First-principles data

1. monoclinic Ni5Ge3(100) contact to rhombohedral KDyS2(0001): r2SCAN+rVV10 with HSE06 band edges (remark: this method failed a lab check: a barrier's change between two metals on one substrate; 4f levels left out) n-type Schottky barrier 2.88 eV, p-type Schottky barrier 0.28 eV
2. Immm V3B4(001) on P-4m2 AlInAs2(001) [zincblende (100)]: r2SCAN+rVV10 with HSE06 band edges (remark: this method failed a lab check: a barrier's change between two metals on one substrate) n-type Schottky barrier 0.58 eV, p-type Schottky barrier 0.81 eV
3. B2 TbMg(110) contact to c-BN(110): r2SCAN+rVV10 with HSE06 band edges (remark: this method failed a lab check: a barrier's change between two metals on one substrate; 4f levels left out) n-type Schottky barrier 2.49 eV, p-type Schottky barrier 3.31 eV
4. Pt3Ga/AlGaN2(000-1): r2SCAN with HSE06 band edges (remark: this method failed its lab check) n-type Schottky barrier 2.49 eV, p-type Schottky barrier 1.69 eV